Calculations on the reaction OH* + aniline → NHPh* + H2O on disordered RuO2 layer on Ru(0001), with 3.8 OH per nm² (a model of ruthenium's native oxide) (1.57 nm² cell, gas at 10 Pa) with transition-state theory on rev-vdW-DF2//r2SCAN+rVV10 (remark: not checked against measurements; its electronic state is in doubt; one patch of a glass that a learned potential made) yield a Arrhenius activation energy of desorption of the gaseous product (250 °C) of 0.71 eV and a log10 of the rate constant of desorption of the gaseous product in s⁻¹ (250 °C) of 10.2.
With RPBE//rev-vdW-DF2, we obtain for the loss of one H atom from adsorbed CH3CCHC to the Ru(10-15) surface, leaving CH2CCHC* and H* an activation barrier from the adsorbed reactant of 0.67 eV.
With r2SCAN-D4//ωB97X-D3(BJ), we obtain for the gas-phase dissociation SiH3(nPr) → SiH3 + nPr (remark: not checked against measurements) a bond dissociation energy at 0 K of 3.26 eV.
With harmonic transition-state theory on RPBE//rev-vdW-DF2, we obtain for the reaction Hacac* → acac* + H* on Al-terminated θ-CuAl2(001) (Hacac: acetylacetone (enol), acac: acetylacetonate) (remark: the surface itself rearranges) a log10 of the backward rate constant in s⁻¹ (300 °C, per site at unit coverages) of 3.1.
Calculations on the gas-phase dissociation GaMe2(OMe)⁺ → GaMe(OMe)⁺ + CH3 with ωB97M-V//ωB97X-D3(BJ) (remark: not checked against measurements) yield a dissociation energy at 0 K of 0.95 eV.
With ωB97X-D3(BJ), we obtain for gaseous Sn(iPr)(NMe2)3⁺ (doublet, cation of: tris(dimethylamido)(isopropyl)tin) a largest N-Sn-N angle of 110 degrees.
With r2SCAN+rVV10//rev-vdW-DF2, we obtain for cyclic C(CHCH3)CHCHCHCH adsorbed on the Ir(211) surface (remark: the same calculation in rev-vdW-DF2 missed its lab check) an adsorption energy (negative if bound) of -4.53 eV and a formation energy (against CH4(g) and H2(g)) of 4.81 eV.
With ωB97X-D3(BJ), we obtain for gaseous Zr(MeCp)2(OMe) (name: methoxobis(methylcyclopentadienyl)zirconium) a shortest Zr-C distance (center to ligand) of 2.465 Å, a longest Zr-C distance (center to ligand) of 2.552 Å, a Zr-O distance of 1.958 Å, a MeCp-Zr-MeCp angle of 133 degrees, a smallest MeCp-Zr-O angle of 111 degrees and a largest MeCp-Zr-O angle of 116 degrees.
Calculations on a boron–hydrogen defect pair (B_Al–H_i) in wurtzite aluminum nitride (#186) (ground-state structure at each charge state q) with DD-r2SCAN (remark: not checked against measurements) yield a lowest principal value of the elastic dipole (positive if it expands the crystal) (charge +1, Fermi level at the valence band top) of -13.1 eV, a middle principal value of the elastic dipole (positive if it expands the crystal) (charge +1, Fermi level at the valence band top) of -6.6 eV and a highest principal value of the elastic dipole (positive if it expands the crystal) (charge +1, Fermi level at the valence band top) of 5.9 eV.
With LAK on r2SCAN geometries, we obtain for an H atom (neighbours Zn at 1.58 Å (which has 4 O), Ga at 1.79 Å (4 O); nearest O at 2.38 and 2.43 Å) at interstitial H (charge -1; as H on metal; nearest metals Zn at 1.6 Å, Ga at 1.8 Å, Ga at 2.7 Å, Ga at 3.4 Å and Ga at 3.4 Å) in amorphous In-Ga-Zn-O (In:Ga:Zn = 1:4:1) (remark: such values missed their lab check, which had only other elements; a learned potential made the glass; usually not the lowest form at this charge) a quadrupole coupling C_Q of ²H of 0.071 MHz and a field-gradient asymmetry η of 0.36.
With r2SCAN, we obtain for Si-site Sb at the (131) twin boundary in the C54 phase of TiSi2 (substituting on the most compressed Si site, one solute atom per 0.73 nm², with a the shortest axis and c the longest) (remark: not checked against measurements) a segregation energy from a substitutional site in bulk TiSi2 (negative if bound) of 0.34 eV.
With RPBE on rescaled r2SCAN geometries, we obtain for fluorine trapped by the tungsten vacancy in tungsten mononitride (#221) (3-fold W-coordinated F, matrix N moved away from the lattice positions, vacancy E_f included, relative to F in F2(g) and removed W in its elemental phase) (remark: not checked against measurements) a solution energy (without zero-point energy) of 0.02 eV and a solution energy (with zero-point energy from r2SCAN) of 0.05 eV.